crystal	space group	system	theory	remark	result
GaBAs2	P3m1	ε_biax = +2.4% in the (0001) plane	HSE03	-	theoretical min. direct gap 0.475 eV
BaSrTe2	P4/mmm	uniaxial strain ε = +1% along [001]	WC	-	theoretical min. direct gap 1.905 eV
Au2ZnSiS4	Pmn21	ε_biax = -2.4% in the (001) plane	r2SCAN+rVV10	-	theoretical min. direct gap 1.717 eV
VIrGe	F-43m	using the VCoGe cell parameters	LAK	-	theoretical min. direct gap 1.652 eV
Na2HfAs2	P-3m1	using the Na2ThAs2 cell parameters	HSE06	-	theoretical min. direct gap 1.247 eV
LuTaO4	C2/m	-	revPBE0	-	theoretical min. direct gap 6.805 eV
CsPH2	Imm2	-	evGW0@r2SCAN	-	theoretical min. direct gap 4.344 eV
CsAuMgTe2	Cmme	ε_biax = -3% in the (010) plane	WC	-	theoretical min. direct gap 2.155 eV
NaLiTa2S4	P-3m1	ε_biax = -0.5% in the (0001) plane	SCAN	-	theoretical min. direct gap 1.704 eV
B2NP	Pmn21	-1.5% uniaxial strain along [010]	HSE06	-	theoretical min. direct gap 1.736 eV
HfIrBi	F-43m	on the lattice of HfCoBi	HSE06	-	theoretical min. direct gap 1.277 eV
layered perovskite Rb2MgF4	-	-	PBE0	-	theoretical min. direct gap 9.372 eV
K4BeP2	R-3m	-	GW (G0W0@PBEsol)	-	theoretical min. direct gap 2.299 eV
Na2LiRhH6	P-3m1	+1.6% (0001) biaxial strain, out-of-plane dimension fixed	HSE06	-	theoretical min. direct gap 4.314 eV; E(ε) − E(0) 1.100 meV/atom; mean in-plane stress (negative in compression) 0.911 GPa
CrTe2	P63/mmc	-	LDA	not the ground state; doubtful	theoretical min. direct gap 0.511 eV
BeZn3Te4	I-42m	-	DD-r2SCANH+SOC	-	theoretical min. direct gap 2.744 eV
Cd2SiS4	I-42m	-	r2SCANh	-	theoretical min. direct gap 3.703 eV
Sr4GeTeI2	P2/m	ε = +3% along [100], all other strain components zero	HISS	-	theoretical min. direct gap 0.818 eV; E(ε) − E(0) 4.842 meV/atom; axial stress under uniaxial loading (tensile positive) 1.296 GPa
Na2Pd3O4	Immm	uniaxial strain ε = -1% along [001]	HSE06	-	theoretical min. direct gap 1.976 eV; E(ε) − E(0) 0.418 meV/atom; axial stress under uniaxial loading (tensile positive) -1.110 GPa
tetragonal scheelite BiVO4	-	-	DD-r2SCANH	-	theoretical min. direct gap 3.752 eV
Sn3GeO8	P-4m2	-	HISS+SOC	-	theoretical min. direct gap 4.587 eV
Sn2Bi2Te5	P-3m1	-	HSE06	-	theoretical min. direct gap 0.726 eV
Ba2PSbO6	Fm-3m	-	PBEsol0	-	theoretical min. direct gap 4.563 eV
CsRhTe2	R-3m	-	HSE06	-	theoretical min. direct gap 1.185 eV